Computed values

rev-vdW-DF2 predicts that BaSr3Au4Sn2 [C2] has a DOS near E_F (about ±0.4 eV) of 0.377 states/eV per atom.